Al₂RuRh in Fm3̄m, No. 225 by r²SCAN -> density 8.128 g/cm³, mean distance to the nearest neighbour 2.577 Å, lattice constant a 5.951 Å, mean distance from the Ru site to its 8 nearest neighbours 2.577 Å